| crystal | space group | theory | average Bader volume of Fe [Å^3] | average Bader volume of H [Å^3] | average Bader volume of B [Å^3] | average Bader volume of C [Å^3] | average Bader volume of O [Å^3] | average Bader volume of Cl [Å^3] |
|---|---|---|---|---|---|---|---|---|
| C16H16BClFeO3 | P-1 | r2SCAN+rVV10 | 10.0 | 6.8 | 5.4 | 10.3 | 18.5 | 29.5 |